First-principles data

Compound & Case & Functional & Remark & Zn 1s binding energy shift in the initial-state approximation, relative to the Zn mean in the pristine film [eV] & Change in the atom's initial-state Zn 1s binding energy on introducing the defect [eV] \\
\hline
InGaZnO₄ in a low-density amorphous state at 5.53 g/cm³ & Zn atom (bonded to 4 O; 2.68 Å from the defect) at interstitial H (charge -1; as a hydroxyl; nearest metals Zn at 2.4 Å, Zn at 2.5 Å, Zn at 2.7 Å, In at 3.2 Å and Ga at 3.3 Å) & r2SCAN & not checked against measurements; a learned potential made the glass; it may ionize in a larger cell; metals trap two of the electrons, and in HSE06 such forms are almost never as stable as charge +1; includes a lasting rearrangement of the glass; without the cell's charged background, about 0.2 eV higher per unit of positive charge; with the core hole its sign may differ & 0.04 & -0.22 \\
amorphous In-Zn oxide (In:Zn = 1:3) & Zn atom (bonded to 4 O; 3.85 Å from the defect) at an O vacancy holding one H (charge -1; as H on metal; the missing O was bonded to 1 In and 3 Zn; nearest metals Zn at 1.9 Å, Zn at 2.0 Å, Zn at 2.1 Å, In at 2.1 Å and Zn at 3.0 Å) & r2SCAN & not checked against measurements; a learned potential made the glass; it may ionize in a larger cell; metals trap two of the electrons, and in HSE06 such forms are almost never as stable as charge +1; without the cell's charged background, about 0.2 eV higher per unit of positive charge; with the core hole its sign may differ & 0.15 & -0.04 \\
amorphous Ga-Zn mixed oxide with a molar Ga-to-Zn ratio of 1:5 & Zn atom (bonded to 4 O; 3.72 Å from the defect) (the higher in shift of 2 such) at an O vacancy holding two H (charge +2; as one H on metal and a hydroxyl; the missing O was bonded to 2 Ga and 1 Zn; nearest metals Ga at 1.4 Å, Zn at 1.9 Å, Ga at 2.3 Å, Zn at 3.6 Å and Zn at 3.6 Å) & r2SCAN & not checked against measurements; a learned potential made the glass; includes a lasting rearrangement of the glass; without the cell's charged background, about 0.2 eV higher per unit of positive charge; with the core hole its sign may differ & 0.09 & -0.07 \\
a-In–Ga–Zn–O with cation ratio In:Ga:Zn = 1:3:6 & Zn atom (bonded to 4 O; 3.69 Å from the defect) at an O vacancy holding two H (charge +2; as one H on metal and a hydroxyl; the missing O was bonded to 1 In, 1 Ga and 2 Zn; nearest metals Ga at 1.9 Å, Zn at 2.0 Å, Zn at 2.2 Å, In at 3.1 Å and Ga at 3.5 Å) & r2SCAN & not checked against measurements; a learned potential made the glass; without the cell's charged background, about 0.2 eV higher per unit of positive charge; with the core hole its sign may differ & 0.14 & 0.10 \\
a-In–Ga–Zn–O with cation ratio In:Ga:Zn = 4:2:3 & Zn atom (bonded to 4 O; 2.39 Å from the defect) at interstitial H (charge -1; as a hydroxyl; nearest metals Zn at 2.4 Å, Ga at 2.5 Å, Zn at 3.0 Å, In at 3.2 Å and Ga at 3.3 Å) & r2SCAN & not checked against measurements; a learned potential made the glass; it may ionize in a larger cell; metals trap two of the electrons, and in HSE06 such forms are almost never as stable as charge +1; includes a lasting rearrangement of the glass; without the cell's charged background, about 0.2 eV higher per unit of positive charge; with the core hole its sign may differ & -0.08 & 0.20 \\
a-In–Ga–Zn–O with cation ratio In:Ga:Zn = 1:2:1 & Zn atom (bonded to 4 O; 2.46 Å from the defect) at interstitial H (charge -1; as a hydroxyl; nearest metals Zn at 2.5 Å, Zn at 2.5 Å, Zn at 2.5 Å, Ga at 3.2 Å and Ga at 3.2 Å) & r2SCAN & not checked against measurements; a learned potential made the glass; metals trap two of the electrons, and in HSE06 such forms are almost never as stable as charge +1; includes a lasting rearrangement of the glass; without the cell's charged background, about 0.2 eV higher per unit of positive charge; with the core hole its sign may differ & -0.24 & -0.02 \\
a-In–Ga–Zn–O with cation ratio In:Ga:Zn = 1:1:2 & Zn atom (bonded to 5 O; 3.03 Å from the defect) at interstitial H (charge +1; as a hydroxyl; nearest metals Ga at 2.5 Å, Zn at 2.6 Å, Zn at 2.6 Å, Ga at 2.7 Å and In at 2.7 Å) & r2SCAN & not checked against measurements; a learned potential made the glass; without the cell's charged background, about 0.2 eV higher per unit of positive charge; with the core hole its sign may differ & 0.34 & 0.01 \\
amorphous In-Zn mixed oxide with a molar In-to-Zn ratio of 1:1 & Zn atom (bonded to 4 O; to 5 O without the defect; 1.91 Å from the defect) at an O vacancy (charge 0; the missing O was bonded to 1 In and 3 Zn; nearest metals Zn at 1.4 Å, Zn at 1.8 Å, Zn at 1.9 Å, In at 2.3 Å and Zn at 3.0 Å) & r2SCAN & not checked against measurements; a learned potential made the glass; with the core hole its sign may differ & 0.17 & 0.82 \\